Relaxed structures from a DFT study of Co on Ga's site at the perfect basal screw dislocation in GaN (P63mc)

They can include metastable forms and reference structures, such as a clean host or a free molecule. Learned potentials proposed many of the starting structures, and made any amorphous part.

The defect in the dipole's cell (CoGa287N288, charge +1, net moment 1 μB), relaxed in r2SCAN:
576
Lattice="16.6421 -15.5336 1.5917 16.5744 15.5336 -1.592 0 0 12.7345" pbc="T T T"
N 23.27 7.432 -0.696
Ga 10.367 8.078 -0.62
N 12.208 7.448 -0.472
Ga 21.432 8.09 -0.523
N 21.436 10.041 -0.498
Ga 12.214 10.663 -0.48
N 21.429 4.871 -0.414
Ga 12.22 5.497 -0.417
N 17.739 7.457 -0.411
Ga 15.898 8.091 -0.399
N 15.901 10.041 -0.398
Ga 17.739 10.681 -0.396
Ga 21.401 2.929 -0.255
N 15.906 4.863 -0.317
Ga 17.739 5.51 -0.33
N 17.735 12.631 -0.319
Ga 15.897 13.265 -0.291
N 12.205 2.262 -0.187
Ga 15.892 2.914 -0.152
N 17.727 2.271 -0.148
N 15.942 -0.318 0.126
Ga 17.769 0.327 0.099
N 21.458 -0.323 0.193
Ga 12.241 0.317 0.177
Ga 23.263 0.337 0.249
N 3.858 2.276 0.211
Ga 29.745 2.914 0.199
N 17.774 -2.901 0.32
Ga 15.931 -2.269 0.296
N 25.998 2.238 0.35
N 12.246 -2.919 0.387
Ga 21.466 -2.277 0.426
N 10.431 -0.324 0.375
Ga 10.412 -2.268 0.53
N 10.402 -5.502 0.65
N 23.3 -2.898 0.643
Ga 7.609 2.904 0.564
N 7.612 4.854 0.616
Ga 26.049 5.492 0.626
Ga 23.309 -4.857 0.667
Ga 6.7 -4.847 0.935
Ga 24.201 8.086 0.876
N 27.015 -5.502 0.951
N 6.689 -2.893 0.964
Ga 24.216 2.899 1.014
N 24.218 4.844 0.968
Ga 9.443 5.488 0.968
N 9.431 7.442 0.957
Ga 27.029 -2.278 1.079
N 20.501 7.46 1.084
Ga 13.136 8.084 1.128
N 13.139 10.033 1.117
Ga 20.504 10.681 1.111
N 28.858 -2.922 1.214
Ga 4.853 -2.269 1.176
N 27.048 -0.332 1.242
N 9.393 2.248 1.243
N 13.147 4.858 1.199
Ga 20.498 5.516 1.179
N 14.976 7.452 1.192
Ga 18.66 8.097 1.174
N 18.664 10.046 1.187
Ga 14.977 10.674 1.196
Ga 6.643 0.352 1.321
N 18.664 4.871 1.268
Ga 14.981 5.502 1.262
N 14.975 12.624 1.285
Ga 18.657 13.268 1.281
N 4.836 -0.318 1.394
Ga 28.859 0.316 1.427
N 20.469 2.273 1.37
Ga 13.135 2.911 1.395
Ga 18.643 2.923 1.423
N 32.536 -0.318 1.465
Ga 1.149 0.329 1.486
N 14.97 2.269 1.454
N 15 -13.263 1.728
N 18.692 -0.316 1.719
Ga 15.004 0.321 1.702
Ga 20.51 0.34 1.733
Ga 18.678 -12.611 1.755
N 13.18 -0.324 1.782
N 28.811 2.261 1.78
Ga 4.793 2.928 1.843
N 18.695 -10.66 1.914
Ga 15.014 -10.03 1.922
N 15.011 -2.909 1.903
Ga 18.692 -2.268 1.907
Ga 26.988 2.907 1.944
N 13.176 -10.674 1.986
Ga 20.533 -10.021 2.002
N 15.006 -8.08 1.993
Ga 18.693 -7.439 2.01
N 18.697 -5.487 2
Ga 15.008 -4.859 1.992
N 20.532 -2.901 2.014
Ga 13.171 -2.272 1.952
N 24.306 -0.318 2.012
Ga 9.445 0.319 1.958
N 6.588 2.244 2.028
N 20.533 -8.07 2.099
Ga 13.166 -7.446 2.059
N 13.17 -5.499 2.073
Ga 20.536 -4.857 2.076
N 9.462 -8.093 2.232
N 9.463 -2.907 2.164
Ga 24.253 -2.264 2.243
N 26.993 4.848 2.176
Ga 6.662 5.49 2.197
Ga 24.236 -7.451 2.308
N 24.243 -5.493 2.28
Ga 9.471 -4.856 2.255
N 7.633 -5.495 2.504
Ga 26.082 -4.863 2.529
Ga 7.64 -2.255 2.545
N 23.268 7.443 2.489
N 26.072 -2.91 2.626
N 10.388 4.851 2.6
Ga 23.269 5.494 2.57
Ga 10.366 8.08 2.562
N 23.194 2.243 2.726
N 12.207 7.45 2.712
Ga 21.431 8.096 2.661
N 21.435 10.045 2.686
Ga 12.211 10.665 2.703
N 3.921 -2.901 2.767
Ga 29.782 -2.275 2.833
N 7.688 -0.312 2.758
Ga 26.061 0.315 2.832
Ga 10.377 2.907 2.833
N 21.428 4.878 2.768
Ga 12.22 5.498 2.767
N 17.738 7.459 2.772
Ga 15.897 8.092 2.785
N 15.899 10.042 2.786
Ga 17.738 10.682 2.788
Ga 21.397 2.933 2.921
N 15.904 4.864 2.867
Ga 17.737 5.511 2.853
N 17.732 12.632 2.865
Ga 15.893 13.266 2.894
N 29.785 -0.325 3.004
Ga 3.899 0.341 3.035
N 12.205 2.262 2.997
N 17.723 2.274 3.036
Ga 15.889 2.916 3.031
N 2.074 -0.315 3.054
Ga 31.61 0.322 3.074
N 17.756 -13.258 3.325
Ga 15.926 -12.617 3.335
N 15.929 -0.319 3.313
Ga 17.752 0.329 3.283
N 21.447 -0.319 3.375
Ga 12.242 0.317 3.36
Ga 23.243 0.359 3.424
N 3.858 2.276 3.395
Ga 29.745 2.914 3.381
N 15.935 -10.668 3.501
Ga 17.772 -10.024 3.512
N 17.77 -2.902 3.506
Ga 15.928 -2.269 3.48
N 25.999 2.245 3.53
N 21.462 -10.654 3.596
Ga 12.252 -10.032 3.602
N 17.77 -8.073 3.595
Ga 15.929 -7.442 3.585
N 15.933 -5.492 3.586
Ga 17.77 -4.855 3.583
N 12.247 -2.917 3.571
Ga 21.463 -2.273 3.605
N 10.432 -0.324 3.559
N 12.238 -8.084 3.659
Ga 21.465 -7.442 3.705
N 21.47 -5.486 3.685
Ga 12.243 -4.864 3.671
Ga 10.413 -2.268 3.714
Ga 7.609 2.904 3.748
Ga 10.398 -7.447 3.808
N 10.403 -5.498 3.834
Ga 23.308 -4.849 3.848
N 23.3 -2.888 3.827
N 7.612 4.855 3.799
Ga 26.052 5.497 3.806
N 23.301 -8.087 3.879
N 27.012 -5.5 4.134
Ga 6.7 -4.846 4.118
N 6.69 -2.893 4.147
N 9.429 7.446 4.14
Ga 24.201 8.089 4.06
Ga 24.221 2.914 4.178
N 24.219 4.856 4.152
Ga 9.443 5.49 4.151
Ga 27.023 -2.273 4.257
N 20.5 7.464 4.268
Ga 13.134 8.086 4.311
N 13.135 10.037 4.302
Ga 20.504 10.682 4.295
N 28.852 -2.919 4.397
Ga 4.854 -2.269 4.359
N 27.036 -0.326 4.419
N 9.393 2.248 4.426
N 13.147 4.859 4.383
Ga 14.98 5.503 4.446
Ga 20.495 5.521 4.359
N 14.975 7.454 4.377
Ga 18.659 8.099 4.357
N 18.663 10.047 4.37
Ga 14.974 10.676 4.38
Ga 6.643 0.352 4.504
N 18.662 4.874 4.451
N 14.967 12.627 4.47
Ga 18.657 13.269 4.464
N 4.836 -0.318 4.577
Ga 28.849 0.318 4.605
N 14.969 2.27 4.639
N 20.464 2.278 4.551
Ga 13.134 2.912 4.58
Ga 18.638 2.927 4.605
N 32.527 -0.317 4.653
Ga 1.144 0.329 4.672
N 15 -13.263 4.911
Ga 18.678 -12.611 4.94
N 18.681 -0.316 4.903
Ga 15.001 0.322 4.889
Ga 20.493 0.346 4.903
N 13.178 -0.323 4.969
N 28.81 2.262 4.962
Ga 4.793 2.928 5.027
N 18.696 -10.659 5.099
Ga 15.014 -10.03 5.106
N 15.01 -2.908 5.089
Ga 13.17 -2.272 5.137
Ga 18.69 -2.267 5.09
Ga 9.446 0.319 5.142
Ga 26.99 2.912 5.117
N 13.178 -10.674 5.17
Ga 20.533 -10.019 5.186
N 15.007 -8.08 5.177
Ga 13.167 -7.446 5.243
Ga 18.693 -7.438 5.194
N 18.697 -5.485 5.184
Ga 15.008 -4.858 5.176
N 20.532 -2.898 5.2
N 24.301 -0.311 5.22
N 6.589 2.244 5.212
N 20.533 -8.067 5.284
N 13.17 -5.498 5.257
Ga 20.536 -4.854 5.259
N 9.463 -2.905 5.348
N 9.463 -8.089 5.414
Ga 9.471 -4.854 5.439
Ga 24.252 -2.257 5.428
N 26.993 4.851 5.358
Ga 6.662 5.49 5.38
Ga 24.235 -7.447 5.491
N 24.24 -5.485 5.464
N 7.633 -5.493 5.688
Ga 26.081 -4.859 5.711
Ga 7.64 -2.255 5.729
N 23.268 7.444 5.674
Ga 10.365 8.083 5.746
N 26.069 -2.906 5.808
N 10.388 4.852 5.783
Ga 23.268 5.495 5.753
Ga 21.43 8.095 5.846
N 7.688 -0.311 5.941
N 23.185 2.261 5.898
N 21.427 4.885 5.95
N 12.205 7.451 5.895
N 21.435 10.044 5.87
Ga 12.208 10.668 5.887
N 3.92 -2.901 5.95
Ga 29.772 -2.275 6.017
Ga 26.05 0.326 6.003
Ga 10.377 2.907 6.016
Ga 12.219 5.499 5.951
Ga 17.738 5.513 6.037
N 17.738 7.46 5.957
Ga 15.897 8.093 5.968
N 15.899 10.043 5.969
Ga 17.738 10.682 5.971
N 17.732 12.632 6.048
Ga 21.389 2.946 6.097
N 15.905 4.865 6.051
Ga 15.894 13.266 6.076
N 2.074 -0.315 6.236
N 29.758 -0.323 6.195
Ga 3.899 0.341 6.218
N 12.205 2.263 6.181
N 17.725 2.275 6.221
Ga 15.889 2.917 6.216
Ga 31.596 0.321 6.262
N 17.754 -13.258 6.509
Ga 15.924 -12.618 6.519
N 15.933 -0.318 6.501
N 21.432 -0.316 6.547
Ga 12.241 0.317 6.545
Ga 17.756 0.331 6.47
Ga 23.199 0.393 6.573
N 3.858 2.277 6.578
Ga 29.74 2.911 6.565
N 15.935 -10.669 6.685
Ga 17.772 -10.024 6.696
N 17.773 -2.899 6.693
Ga 15.929 -2.268 6.666
N 10.431 -0.324 6.743
N 26.003 2.248 6.708
N 21.462 -10.654 6.779
Ga 12.254 -10.032 6.786
N 12.238 -8.084 6.843
N 17.77 -8.072 6.78
Ga 15.929 -7.441 6.769
N 15.934 -5.491 6.771
Ga 17.771 -4.852 6.767
N 12.246 -2.918 6.755
Ga 21.462 -2.267 6.787
Ga 21.465 -7.437 6.89
N 21.471 -5.476 6.871
Ga 12.243 -4.864 6.855
Ga 10.413 -2.268 6.898
Ga 7.608 2.904 6.931
Ga 10.399 -7.447 6.992
N 10.403 -5.498 7.018
Ga 23.311 -4.844 7.035
N 23.306 -2.87 7.023
N 7.612 4.855 6.982
Ga 26.053 5.495 6.989
N 23.3 -8.086 7.06
Ga 24.201 8.088 7.245
N 27.009 -5.495 7.318
Ga 6.7 -4.846 7.303
N 6.69 -2.893 7.331
Ga 24.236 2.908 7.339
N 24.218 4.845 7.336
Ga 9.443 5.489 7.334
N 9.43 7.444 7.323
Ga 27.007 -2.274 7.443
Ga 4.854 -2.269 7.543
Ga 20.499 5.515 7.546
N 20.501 7.459 7.454
Ga 13.135 8.086 7.494
Ga 18.66 8.097 7.542
N 13.137 10.037 7.482
Ga 20.504 10.682 7.479
N 28.84 -2.913 7.584
N 26.97 -0.322 7.627
N 9.392 2.249 7.61
N 13.147 4.86 7.566
N 18.665 4.874 7.635
Ga 14.981 5.504 7.63
N 14.975 7.454 7.56
N 18.664 10.046 7.554
Ga 14.976 10.675 7.563
Ga 18.658 13.269 7.647
Ga 6.643 0.352 7.687
N 20.468 2.281 7.732
N 14.97 12.626 7.651
N 4.836 -0.318 7.76
N 32.529 -0.318 7.831
Ga 28.822 0.315 7.799
N 14.97 2.27 7.823
Ga 13.134 2.912 7.763
Ga 18.637 2.928 7.79
Ga 1.144 0.329 7.853
N 14.995 -13.264 8.096
Ga 18.677 -12.611 8.123
N 18.701 -0.313 8.094
Ga 15.001 0.323 8.075
Ga 20.512 0.356 8.081
N 28.8 2.258 8.148
N 13.179 -0.323 8.153
Ga 4.793 2.927 8.21
N 18.695 -10.659 8.282
Ga 15.013 -10.031 8.29
N 15.01 -2.908 8.273
Ga 13.17 -2.272 8.321
Ga 18.692 -2.265 8.277
Ga 9.445 0.319 8.326
Ga 26.984 2.913 8.305
N 13.175 -10.677 8.355
Ga 20.532 -10.02 8.369
N 15.006 -8.08 8.361
Ga 13.166 -7.446 8.427
Ga 18.694 -7.436 8.378
N 13.17 -5.499 8.441
N 18.701 -5.481 8.368
Ga 15.007 -4.858 8.36
Ga 20.539 -4.849 8.447
N 20.54 -2.88 8.392
N 6.589 2.244 8.395
N 20.533 -8.069 8.465
N 9.463 -2.906 8.532
N 24.213 -0.26 8.486
N 26.99 4.848 8.542
N 9.462 -8.092 8.598
N 24.241 -5.492 8.645
Ga 9.471 -4.856 8.623
Ga 24.231 -2.277 8.648
Ga 6.662 5.489 8.564
Ga 24.236 -7.452 8.673
N 7.633 -5.494 8.873
Ga 26.077 -4.86 8.898
Ga 7.64 -2.255 8.912
Ga 23.271 5.487 8.938
N 23.268 7.436 8.858
Ga 10.366 8.08 8.928
N 26.056 -2.895 8.998
N 10.388 4.851 8.966
Ga 21.432 8.094 9.03
N 3.921 -2.901 9.134
N 7.688 -0.311 9.125
N 23.187 2.161 9.086
N 21.436 4.857 9.135
Ga 12.219 5.499 9.134
N 12.207 7.451 9.078
N 17.738 7.458 9.14
N 21.436 10.043 9.054
Ga 12.213 10.665 9.071
Ga 29.777 -2.274 9.199
Ga 10.377 2.906 9.2
N 15.906 4.865 9.234
Ga 17.738 5.511 9.222
Ga 15.897 8.092 9.152
N 15.9 10.041 9.152
Ga 17.739 10.681 9.155
N 17.734 12.631 9.231
Ga 26.064 0.346 9.271
Ga 21.387 2.914 9.293
Ga 15.896 13.266 9.259
N 2.074 -0.315 9.418
N 29.77 -0.323 9.367
Ga 3.9 0.341 9.401
Ga 31.603 0.322 9.439
N 12.205 2.262 9.364
N 17.726 2.276 9.405
Ga 15.89 2.916 9.4
N 17.753 -13.258 9.692
Ga 15.923 -12.618 9.702
N 15.938 -0.317 9.683
N 21.546 -0.277 9.722
Ga 12.241 0.317 9.729
Ga 17.762 0.333 9.655
Ga 29.74 2.913 9.749
Ga 15.929 -2.268 9.849
Co 23.285 0.389 9.846
N 3.858 2.276 9.762
N 15.935 -10.668 9.868
Ga 17.772 -10.024 9.879
N 12.245 -2.919 9.939
N 17.771 -2.9 9.875
N 10.431 -0.324 9.927
N 25.998 2.254 9.904
N 21.461 -10.654 9.962
Ga 12.252 -10.032 9.97
N 12.236 -8.085 10.026
N 17.77 -8.072 9.962
Ga 15.929 -7.442 9.952
N 15.934 -5.492 9.954
Ga 12.242 -4.866 10.038
Ga 17.77 -4.853 9.951
Ga 21.487 -2.276 9.98
Ga 21.462 -7.446 10.072
N 21.467 -5.49 10.052
Ga 10.412 -2.268 10.082
Ga 7.608 2.904 10.115
N 23.301 -8.088 10.244
Ga 10.396 -7.452 10.178
N 10.402 -5.502 10.203
Ga 23.308 -4.873 10.222
N 23.298 -2.916 10.208
N 7.612 4.855 10.166
Ga 26.044 5.479 10.174
Ga 24.2 8.086 10.428
N 27.012 -5.497 10.498
Ga 6.7 -4.846 10.486
N 6.69 -2.893 10.514
N 24.207 4.81 10.512
Ga 9.444 5.487 10.518
N 9.432 7.442 10.507
Ga 27.025 -2.274 10.634
Ga 24.211 2.858 10.58
N 20.502 7.454 10.634
Ga 4.853 -2.269 10.726
N 13.148 4.859 10.749
Ga 20.501 5.509 10.73
N 14.976 7.452 10.743
Ga 13.135 8.084 10.678
Ga 18.662 8.095 10.725
N 13.139 10.034 10.667
N 18.665 10.044 10.737
Ga 14.977 10.674 10.746
Ga 20.505 10.681 10.663
N 28.853 -2.919 10.765
N 27.046 -0.328 10.809
N 9.392 2.248 10.793
N 18.666 4.87 10.818
Ga 14.981 5.502 10.813
N 14.976 12.624 10.835
Ga 18.658 13.268 10.831
N 4.836 -0.318 10.944
Ga 6.643 0.352 10.871
N 20.471 2.273 10.924
Ga 13.134 2.911 10.946
N 32.532 -0.317 11.012
Ga 1.147 0.329 11.035
Ga 28.862 0.319 10.985
N 14.97 2.27 11.006
Ga 18.642 2.923 10.976
N 14.995 -13.264 11.278
Ga 18.677 -12.611 11.306
N 13.18 -0.324 11.335
N 18.724 -0.315 11.258
Ga 15.002 0.322 11.256
Ga 20.543 0.351 11.296
N 28.809 2.262 11.333
Ga 4.793 2.927 11.394
N 13.175 -10.676 11.538
N 18.695 -10.66 11.465
Ga 15.013 -10.03 11.473
N 15.006 -8.081 11.544
Ga 15.007 -4.859 11.544
N 15.01 -2.909 11.455
Ga 13.17 -2.273 11.504
Ga 18.697 -2.269 11.456
N 24.306 -0.342 11.544
Ga 9.445 0.319 11.509
Ga 26.988 2.91 11.503
Ga 20.532 -10.022 11.553
N 20.532 -8.071 11.65
Ga 13.166 -7.447 11.611
Ga 18.693 -7.438 11.561
N 13.17 -5.499 11.624
N 18.699 -5.484 11.551
Ga 20.539 -4.856 11.627
N 20.539 -2.893 11.561
N 6.589 2.244 11.578
N 9.462 -2.907 11.715
N 26.989 4.848 11.728
Ga 6.662 5.488 11.748
N 9.458 -8.103 11.782
N 24.245 -5.499 11.833
Ga 9.47 -4.856 11.807
Ga 24.259 -2.278 11.802
Ga 24.237 -7.456 11.86
N 7.633 -5.496 12.055
Ga 26.084 -4.868 12.082
Ga 7.64 -2.255 12.096
Ga 23.27 5.481 12.12
N 26.077 -2.915 12.18
N 10.388 4.85 12.15
N 3.921 -2.902 12.318
N 7.687 -0.312 12.309
N 23.197 2.225 12.28
Ga 29.783 -2.276 12.384
Ga 26.07 0.31 12.408
Ga 10.377 2.906 12.383
N 2.075 -0.315 12.602
N 29.789 -0.326 12.555
Ga 3.9 0.341 12.585
Ga 31.614 0.322 12.625
N 17.754 -13.258 12.875
Ga 15.924 -12.618 12.885
N 15.935 -10.668 13.051
N 21.461 -10.655 13.146
Ga 17.772 -10.025 13.063
N 17.769 -8.074 13.146
Ga 15.929 -7.442 13.136
N 15.934 -5.492 13.137
Ga 17.771 -4.854 13.134
Ga 12.25 -10.033 13.153
N 12.236 -8.085 13.209
N 21.469 -5.487 13.235
Ga 12.242 -4.866 13.221
Ga 21.464 -7.444 13.256
N 23.301 -8.09 13.429
Ga 10.396 -7.453 13.359
